PbSbTe3 (space group No. 160); r2SCAN+rVV10; net magnetic moment μ: 0.00 μ_B/atom
Cu2ZnGeTe2S2 (space group No. 31); perturbation theory (r2SCAN); high-frequency dielectric constant ε∞ used in the AMSET calculation: 9.9
Sr2La2MgTi3O12 (space group No. 1); DFT (r2SCAN); atomic volume: 12.1 Å3/atom
ordered Hf0.25Zr0.75O2 (space group No. 2); hybrid DFT (HSE06); theoretical direct band gap: 5.35 eV
CdAl4As4Se (space group No. 44); G₀W₀@r2SCAN (with r2SCAN's spin-orbit coupling added); theoretical spin-orbit-corrected G0W0 minimum direct gap: 2.64 eV; smallest vertical gap minus band gap by single-shot GW including spin-orbit effects: 0.05 eV
1T-IrTe2; DFT (r2SCAN); rms electron velocity at the Fermi level: 6.48 10⁵ m/s; ħω_p,a: 5.49 eV; plasma frequency along the b axis: 5.49 eV; ħω_p,c: 4.04 eV
KBa4Sb3O (space group No. 140); DFT (r2SCAN); theoretical VBM–CBM gap: 1.31 eV
Sr2CdWO6 (space group No. 14), (10-2) surface plane; DFT (r2SCAN); surface energy γ: 1.14 J m-2